Calculated properties

1. InGaZnO<sub>4</sub> (amorphous, low density, 4.75 g/cm³), O atom (bonded to 2 In and 1 Ga; 2.76 Å from the defect) at an O vacancy holding one H (charge -1; as H on metal; the missing O was bonded to 1 In, 1 Ga and 1 Zn; nearest metals In at 2.0 Å, Zn at 2.0 Å, Ga at 2.0 Å, Ga at 3.0 Å and Zn at 3.7 Å): LAK on r2SCAN geometries (remark: such values missed their lab check; a learned potential made the glass; it may ionize in a larger cell; metals trap two of the electrons, and in HSE06 such forms are almost never as stable as charge +1) quadrupole coupling C_Q of ¹⁷O 4.31 MHz